Crystal  Space group  System  Method  Remark  Result
bare Si0.5Ge0.5(100), with buckled dimers (p(2×2))  -  Cl atom (in Cl5Si2; bonded to Si; Cl-Si 2.07 Å; one of 4 alike) of reacted Si2Cl6 (split into Cl5Si2 (on Ge) and Cl (on Si)), coverage 0.82 per nm²  r2SCAN ΔSCF on r2SCAN+rVV10 geometries  not checked against measurements; one random arrangement of the alloy; other products may be lower  ΔBE(Cl 2p3/2) vs. Cl bonded to Si in Si2Cl6(g) -1.71 eV; Cl 2p3/2 binding-energy shift excluding final-state relaxation, relative to Cl bound to Si in gaseous Si2Cl6 0.07 eV; screening contribution to the Cl 2p3/2 binding energy shift with respect to Cl bound to Si in gaseous Si2Cl6 -1.78 eV
HfC  No. 225  osmium interstitial defect (Os(i))  PBEsol on r2SCAN geometries  not checked against measurements  dissolution energy of Os, referenced to bulk Os 9.63 eV
gallium zinc oxide (amorphous, 5 Ga per 1 Zn)  -  Ga atom (neighbours O at 1.85, 1.88 and 1.89 Å; H at 1.56 Å; nearest metal Ga at 2.92 Å; 1.56 Å from the defect) at interstitial H (charge -1; as H on metal; nearest metals Ga at 1.6 Å, Ga at 2.6 Å, Ga at 2.7 Å, Ga at 2.8 Å and Zn at 2.9 Å)  LAK on r2SCAN geometries  such values missed their lab check; a learned potential made the glass; usually not the lowest form at this charge  C_Q(⁷¹Ga) -27.1 MHz; electric-field-gradient (EFG) asymmetry η 0.61
gaseous WF5(NiPr2)  -  name: (diisopropylamido)pentafluorotungsten  binary-encounter-Bethe (BEB) theory on Hartree-Fock orbitals with an ωB97M-V threshold  not checked against measurements  total electron-impact ionization cross section at 70 eV 22.8 Å²; total electron-impact ionization cross section at 100 eV 23.5 Å²; total electron-impact ionization cross section at 200 eV 20.3 Å²; total electron-impact ionization cross section at 500 eV 12.7 Å²; total electron-impact ionization cross section at 1000 eV 7.95 Å²
ZnInGaO4  No. 160  platinum incorporated on the gallium sublattice (Pt(Ga)), 1×10²⁰ cm⁻³ of off-center platinum in the -1 charge state, ordered host model, no scattering by free electrons or holes, mean over crystal directions  PBEsol (partly with r2SCAN force constants) + T-matrix and Boltzmann transport  the same calculation in r2SCAN missed its lab check on dopants that give free carriers; the defect's scattering is probably a little low; the real, disordered material conducts heat much less well  lattice thermal conductivity at room temperature with defect scattering from force-constant changes only 18.2 W/(m K)
2H-AlN  -  manganese incorporated on the aluminum sublattice (Mn(Al)), charge +2, spin 1, about C3v symmetry, nucleus: Al with 4 N at 1.89 Å, 5.02 Å from the atom with the most spin  r2SCAN on HSE06 geometries  -  e²qQ/h of ²⁷Al -0.10 MHz; ∫(ρ↑ − ρ↓) dV over the atom's Voronoi cell 0.000 electrons
reaction SiHCl3* → SiHCl2* + Cl* on Co/Si-terminated CoSi(100) precovered with 1.9 (EtCp) per nm²  -  surface cell area 1.56 nm²  r2SCAN+rVV10//rev-vdW-DF2  the same calculation in rev-vdW-DF2 missed its lab check on clean surfaces' barriers; it may split as it lands; DFT didn't follow the whole path; the slab's lower magnetic state isn't used  E_TS − E_IS, with the adsorbed reactant as initial state 0.25 eV
elementary step HCl* → Cl* + H* on the Al-terminated RuAl(100) surface bearing 5.6 pre-adsorbed Cl per nm²  -  surface cell area 1.07 nm²  harmonic transition-state theory on RPBE//rev-vdW-DF2  an adsorbed state may be short-lived; the search may have missed a lower arrangement of the layer  log10(k_1/s⁻¹), forward step, T = 200 °C 9.1; log10(k_1/s⁻¹), forward step, T = 300 °C 9.9; log10(k_1/s⁻¹), forward step, T = 400 °C 10.4
IrSi  No. 62  Cu impurity, rich limits from the elemental reference phases or the onset of spontaneous vacancy formation, neglecting secondary compound phases  PBEsol on r2SCAN geometries  not checked against measurements  activation energy for interstitial diffusion at equilibrium under Ir-rich conditions, referenced to the most stable site 1.84 eV; activation energy for interstitial diffusion at equilibrium under Si-rich conditions, referenced to the most stable site 3.30 eV
otherwise H-terminated Si(111)  -  band of the antisymmetric Si-H stretch of SiH3 bonded to Si (4 modes per cell) at the reacting site after the step Si2H6(g) → SiH3* + SiH3* (at two neighbouring top atoms (bare Si and bare Si)), cell area 1.2 nm²  rev-vdW-DF2  not checked against measurements; the product may have lower forms  absolute IR intensity A per cell (E-field perpendicular to the surface) 1.3 km/mol
amorphous In-Zn oxide (In:Zn = 1:1)  -  O atom (bonded to 3 In and 1 Zn; 3.55 Å from the defect) at an O vacancy holding one H (charge -1; as H on metal; the missing O was bonded to 1 In and 3 Zn; nearest metals Zn at 2.2 Å, Zn at 2.2 Å, Zn at 2.2 Å, In at 2.3 Å and Zn at 2.7 Å)  HSE06 on r2SCAN geometries  such values missed their lab check; a learned potential made the glass; it may ionize in a larger cell; metals trap two of the electrons, and in HSE06 such forms are almost never as stable as charge +1  C_Q (e²qQ/h) of ¹⁷O 3.28 MHz
the reaction H2* → 2 H* on Al-terminated γ-TiAl(110) precovered with 11.0 Cl per nm²  -  1.37 nm² cell  RPBE//rev-vdW-DF2  the layer has a lower arrangement that the search missed; the barrier may be too high, as the path starts above the reactants' lowest state; the surface itself rearranges; counts from the reactant's rearranged layer; the top may be too high, as its layer is in a higher form than the reactant's; may include a further rebuilding of the surface; the layer is metastable; the saddle is mainly another motion than the bond's breaking; it binds differently on the clean surface  change in apparent activation energy relative to the clean surface, both measured from the gas phase 0.88 eV
Cu  No. 225  random substitution of copper by argon, concentration of 2.9 per 100 host sites  GGA-PBEsol  the lattice partly rebuilt itself on relaxing; a cell changed shape, which a film might not allow  smallest nearest-neighbour separation between argon atoms 2.65 angstrom; shortest Ar–Cu distance 2.39 angstrom; smallest nearest-neighbour separation between copper atoms 2.25 angstrom
wurtzite GaN  No. 186  lithium incorporated on the gallium sublattice complexed with silicon incorporated on the gallium sublattice (Li(Ga)–Si(Ga)), charge +1, spin 1, about C1 symmetry, nucleus: Ga with 4 N at 1.93 to 1.95 Å, 1.95 Å from the atom with the most spin  PBEsol on HSE06 geometries  -  ⁶⁹Ga quadrupole coupling constant 9.72 MHz; ∫(ρ↑ − ρ↓) dV over the atom's Voronoi cell -0.001 electrons
rutile GeO2  -  manganese incorporated on the germanium sublattice (Mn(Ge)), charge -1, spin 2, about D2h symmetry, nucleus: O with 2 Ge at 1.81 Å and 1 Mn at 2.04 Å, 2.04 Å from the atom with the most spin, mean of 2 alike  r2SCAN on HSE06 geometries  -  e²qQ/h for ¹⁷O 6.60 MHz; ∫(ρ↑ − ρ↓) dV over the atom's Voronoi cell 0.067 electrons
amorphous mixed oxide of indium, gallium and zinc in the atomic proportions 1:3:6  -  Ga atom (with a share of the trapped electrons; neighbours O at 1.88, 1.89 and 1.96 Å; nearest metal Ga at 2.39 Å; 1.73 Å from the defect) at an O vacancy with one H 3.7 Å away (charge -1; as H on metal; the missing O was bonded to 1 Ga and 3 Zn; the metals nearest to the vacant site are Ga at 1.3 Å, Ga at 1.7 Å, Zn at 2.3 Å, Zn at 3.3 Å and Zn at 3.4 Å)  LAK ΔSCF on r2SCAN geometries  not checked against measurements; a learned potential made the glass; metals trap two of the electrons, and in HSE06 such forms are almost never as stable as charge +1; without the cell's charged background, about 0.2 eV higher per unit of positive charge  ΔBE(Ga 2p) relative to the Ga mean in the defect-free film -0.16 eV
gas-phase oxidative addition NbCp(CO)3 + SiH2Cl2 → NbH(SiHCl2)Cp(CO)3  -  -  ωB97X-D3(BJ)  -  partial charge on the product's niobium atom (Hirshfeld scheme) 0.30 e
amorphous mixed oxide of indium, gallium and zinc in the atomic proportions 2:3:1  -  In atom (bonded to 5 O; 2.99 Å from the defect) at an O vacancy holding one H (charge +1; as H on metal; the missing O was bonded to 2 Ga and 1 Zn; nearest metals Ga at 1.7 Å, Ga at 1.7 Å, Zn at 2.6 Å, Ga at 3.5 Å and Zn at 3.5 Å)  r²SCAN  not checked against measurements; a learned potential made the glass; includes a lasting rearrangement of the glass; without the cell's charged background, about 0.2 eV higher per unit of positive charge; with the core hole its sign may differ  In 1s binding energy shift in the initial-state approximation, relative to the In mean in the pristine film 0.10 eV; initial-state contribution to the In 1s binding energy shift, referenced to the same atom with no defect present 0.19 eV
zircon-type ZrSiO4  -  fluorine incorporated on the oxygen sublattice complexed with an oxygen vacancy defect (F(O)–Vac(O)), minimum-energy geometry along the jump path  HSE  a rival form or path lies close; not checked against measurements  relaxation volume for q = +1, E_F at the VBM -2.6 Å3; relaxation volume for q = +1, E_F at the CBM 1.8 Å3
amorphous mixed oxide of indium, gallium and zinc in the atomic proportions 1:3:2  -  O atom (bonded to 2 Ga and 2 Zn; 3.33 Å from the defect) at interstitial H (charge -1; as a hydroxyl; nearest metals Ga at 2.4 Å, Zn at 2.5 Å, In at 2.6 Å, Zn at 2.8 Å and Zn at 2.8 Å)  r²SCAN  such values missed their lab check; a learned potential made the glass; metals trap two of the electrons, and in HSE06 such forms are almost never as stable as charge +1  C_Q (e²qQ/h) of ¹⁷O -3.13 MHz; electric-field-gradient (EFG) asymmetry η 0.80
β-Si3N4(0001) with 6.0 NH2 and 6.0 NH per nm²  -  reaction N-WF3(NH2)2* + NH3 → N-WF2(NH2)3* + HF (co-reactant's ligand exchange; following N-H* + WF6 → N-WF5* + HF and then N-WF5* + NH3 → N-WF4(NH2)* + HF and then N-WF4(NH2)* + NH3 → N-WF3(NH2)2* + HF; the grafted W is bonded to one N of the surface; one surface proton has also moved), 1.50 nm² cell  r2SCAN+rVV10  this method missed its lab check on barriers; a higher saddle may lie on the way; other bonds change too  E_a (from the adsorbed state) 1.05 eV; overall activation energy (maximum energy increase from any state to any later state, including desorption) 1.90 eV
Si3N4 capped with SiO2  -  N atom (bonded to 3 Si at 1.75 to 1.90 Å; 3.2 Å from the defect's centre; 3.1 Å into the amorphous Si3N4 from the interface) at an O vacancy (charge 0; 0.3 Å into the amorphous Si3N4 from the interface) in a stack  PBEsol ΔSCF on HSE06 geometries  atoms' shifts narrowly missed their lab check; one small model of the interface  N 1s BE shift vs. the same atom without the defect -0.01 eV; initial-state contribution to the N 1s core-level shift relative to the same atom without the defect 0.02 eV; final-state contribution to the N 1s core-level shift relative to the same atom without the defect -0.03 eV
the reaction Ir(C2H4)2(acac)* → Ir(C2H4)(acac)* + C2H4* on Ir(111) precovered with 5.6 NH per nm²  -  1.61 nm² cell, acac: acetylacetonate  rev-vdW-DF2  this method missed its lab check on clean surfaces' barriers; the layer has a lower arrangement that the search missed; the layer rearranges into a higher form than its reference, and a lower one may exist; the search may have missed a lower arrangement of the layer  E_TS − E_IS, with the adsorbed reactant as initial state 1.05 eV
Ru  P63/mmc  Ti-S pair (Ti on Ru's site and S on Ru's site), 96-site supercell, 2.67 Å apart, on lattice sites 2.65 Å apart, sharing 2 host neighbours  RPBE on rescaled r2SCAN geometries  the same calculation in r2SCAN missed its lab check on indium's pairs in Cu and Ag  E_b (positive if bound) 0.313 eV
supported 2-atom Mn cluster on adsorbate-free C54-TiSi2(001)  -  lowest in energy among the flat-lying isomers  r2SCAN+rVV10  the thin slab distorts; the surface is metastable, as it has a lower form  smallest Mn-Mn separation within the cluster 2.85 angstrom; min. distance to a surface silicon atom 2.41 angstrom; overall charge state of the cluster from Bader charge analysis 0.29 e; cluster net spin magnetic moment from Hirshfeld analysis 8.0 μ_B; adhesion energy relative to the free cluster frozen in its supported geometry (positive = bound) 5.23 eV
single Co adatom on the Mo(110) surface alloy with 25 at.% Bi in the outermost layer  -  -  RPBE  the same calculation in r2SCAN+rVV10 missed its lab check on metal adatoms; the adatom is metastable, as it's lower once it enters or rearranges the surface; functionals disagree on its spin; the added element's arrangement is assumed  energy change on adsorbing an isolated atom on the surface (negative if bound) -3.181 eV
Mo2C  No. 60  cadmium interstitial defect (Cd(i))  optB86b-vdW on r2SCAN geometries  not checked against measurements  dissolution energy of Cd, referenced to bulk Cd 7.40 eV
MgO  Fm-3m  Ni on Mg's site, charge 0, spin 1, about Oh symmetry, nucleus: Ni with 6 O at 2.11 Å, part of the defect and with the most spin  DD-PBE0 on HSE06 geometries  -  ∫(ρ↑ − ρ↓) dV over the atom's Voronoi cell 1.760 electrons
HfSSe monolayer (Se-Hf-S from the bottom) on SnS2, the upper layer displaced by 5/6 of the long diagonal of the cell relative to AbC CbA stacking  -  AbC AcB at 1/3, sites lettered bottom first, anions capitalized, common strained lattice  r2SCAN+rVV10  not checked against measurements  stacking energy with respect to AbC AcB 39.20 meV per unit cell; vertical separation between the closest atomic planes of neighboring layers 3.480 angstrom; potential step ΔV (upper minus lower vacuum) -7.0 mV
gas-phase dissociative ionization e⁻ + BMe2(hfac) → BMe(hfac) + CH3⁺ + 2 e⁻  -  hfac: hexafluoroacetylacetonato  r2SCAN-D4//ωB97X-D3(BJ)  not checked against measurements  reaction threshold energy from thermochemistry at 0 K 11.61 eV
α-Al2O3(0001), clean to start with, with oxygen replaced by 2 fluorine atoms at 5.1 per nm²  -  recoil ejection of AlF from the surface, kick along the outward surface normal applied to AlF as a unit, bridging ligands included, 2 Al-O, 2 Al-F and 1 F-Al surface bonds, Al 1.70 Å beneath the topmost atom, 1.37 nm² supercell, T = 0 K  r2SCAN molecular dynamics  not checked against measurements  estimated outward kinetic energy of the ejected AlF2 after a recoil of 16.07 eV 0.33 eV; estimated outward kinetic energy of the ejected AlF2 after a recoil of 17.01 eV 1.45 eV; estimated outward kinetic energy of the ejected AlF2 after a recoil of 18.25 eV 2.25 eV
amorphous mixed oxide of indium, gallium and zinc in the atomic proportions 5:1:6  -  In atom (bonded to 5 O; 2.41 Å from the defect) at interstitial H (charge +1; as a hydroxyl; nearest metals In at 2.4 Å, Zn at 2.5 Å, In at 2.6 Å, In at 2.7 Å and In at 3.0 Å)  HSE06 on r2SCAN geometries  such values missed their lab check, which had only other elements; a learned potential made the glass  ¹¹⁵In quadrupolar coupling constant C_Q 53 MHz